Computed values

formula	case	method	remark	result
bare (001) surface of C54-TiSi₂	O atom (in C3CoO3; bonded to C) of reacted Co(CO)3(NO) (split into C3CoO3 (on Si and Ti), N (on Si and Ti) and O (on Si and Ti)), adsorbate coverage of 0.64 per nm²	PBEsol ΔSCF on r2SCAN+rVV10 geometries	not checked against measurements; the thin slab distorts; the surface is metastable, as it has a lower form; other products may be lower	core-level O 1s binding-energy shift (relative to O bonded to C in gaseous Co(CO)3(NO), after adding the adsorbate-free surface's work function) -3.63 eV
heterostructure of SiO₂ on 4H-SiC with (11̄00) substrate orientation	O atom (bonded to 1 C at 1.26 Å and 1 Si at 1.74 Å with an angle of 134°; bonded to the added C; 1.2 Å into the amorphous SiO2 from the interface) at interstitial C (charge 0; 1.1 Å into the amorphous SiO2 from the interface) in a stack	HSE06 ΔSCF	atoms' shifts narrowly missed their lab check; one small model of the interface	core-level O 1s binding-energy shift (relative to the mean line inside the amorphous SiO2 without the defect) 1.25 eV
a-In-Ga-O (cation ratio In:Ga = 1:2)	O atom (neighbours Ga at 1.84 Å (which has 5 O), Ga at 1.90 Å (5 O), In at 2.12 Å (6 O)), pristine structure from quench run 4	HSE06 ΔSCF on r2SCAN geometries	not checked against measurements; a learned potential made the glass	core-level O 1s binding-energy shift (relative to its element's mean in the defect-free film) -0.28 eV
monoclinic Ga₂O₃	defect pair of a lithium dopant on a gallium site and a hydrogen interstitial, charge -1, on the Ga site with 4 O at 1.84 to 1.87 Å, atom: O with 2 Ga at 1.78 to 1.84 Å and 1 Li at 1.82 Å, 1.8 Å from the defect	r2SCAN ΔSCF	such values missed their lab check	core-level O 1s binding-energy shift (relative to the same site in the perfect crystal) -1.68 eV; core-level O 1s binding-energy shift (relative to the mean over O's sites in the perfect crystal) -1.55 eV; initial-state part of the O 1s shift (relative to the same site in the perfect crystal) -1.78 eV; final-state (screening) part of the O 1s shift (relative to the same site in the perfect crystal) 0.10 eV
heterostructure of Al₂O₃ on 4H-SiC with (0001) substrate orientation	O atom (bonded to 3 Al at 1.80 to 1.87 Å; 2.6 Å from the defect's centre; 2.8 Å into the amorphous Al2O3 from the interface at the Si face (0001) of 4H-SiC) at interstitial H (charge -1; 2.8 Å into the amorphous Al2O3 from the interface at the Si face (0001) of 4H-SiC) in a stack	PBEsol ΔSCF on HSE06 geometries	atoms' shifts narrowly missed their lab check; one small model of the interface; includes a wider rearrangement of the stack; atoms move off their sites	core-level O 1s binding-energy shift (relative to the same atom without the defect) -1.32 eV; initial-state part of the O 1s shift (relative to the same atom without the defect) -1.43 eV; final-state (screening) part of the O 1s shift (relative to the same atom without the defect) 0.11 eV
a-In-Zn-O (cation ratio In:Zn = 1:3)	O atom (of a hydroxyl; neighbours Zn at 2.01 Å (which has 4 O), Zn at 2.01 Å (5 O), Zn at 2.04 Å (4 O); H at 0.971 Å; 0.97 Å from the defect) at interstitial H (charge +1; as a hydroxyl; nearest metals Zn at 2.2 Å, Zn at 2.3 Å, Zn at 2.5 Å, Zn at 2.7 Å and Zn at 2.7 Å)	HSE06 ΔSCF on r2SCAN geometries	a learned potential made the glass; without the cell's charged background, about 0.2 eV higher per unit of positive charge	core-level O 1s binding-energy shift (relative to its element's mean in the defect-free film) 1.75 eV
SiO₂ on Si₀.₇₅Ge₀.₂₅(110) pseudomorphic to Si	O atom (bonded to 2 Si at 1.60 Å with an angle of 122°; 4.0 Å from the defect's centre; 2.6 Å into the amorphous SiO2 from the interface) at a Si dangling bond (backed by three Si, a centre of the Pb family) with N in place of the Si (charge 0; 1.2 Å into the Si0.75Ge0.25 from the interface) in a stack	r2SCAN ΔSCF on HSE06 geometries	atoms' shifts narrowly missed their lab check; one small model of the interface	core-level O 1s binding-energy shift (relative to the same atom without the defect) -0.12 eV
a-InGaZnO (In:Ga:Zn = 2:1:1)	O atom (neighbours Zn at 2.01 Å (which has 4 O), In at 2.15 Å (6 O), In at 2.16 Å (6 O), In at 2.18 Å (5 O); 2.27 Å from the defect) at an O vacancy holding one H (charge +1; as H on metal; the missing O was bonded to 3 In and 1 Zn; nearest metals In at 2.0 Å, Zn at 2.0 Å, In at 2.3 Å, In at 2.4 Å and Ga at 3.2 Å)	LAK ΔSCF on r2SCAN geometries	not checked against measurements; a learned potential made the glass; without the cell's charged background, about 0.2 eV higher per unit of positive charge	core-level O 1s binding-energy shift (relative to its element's mean in the defect-free film) -0.31 eV